Simulation summary

When half-Heusler PbNiHf is calculated with HSE06, the calculated least direct gap is 1.53 eV and the calculated band gap with spin-orbit coupling is 0.31 eV.

Measurements on MgSiO3 (orthorhombic) find a shear modulus of 75.67 GPa (single crystal, 298 K, Hill average from single-crystal elastic constants, Brillouin scattering). Measurements on MgSiO3 (phase not stated) find a Young's modulus of 90 GPa (ceramic). When MgSiO3 post-perovskite is calculated with r²SCAN, the shear modulus is 130 GPa and the Young's modulus is 326 GPa.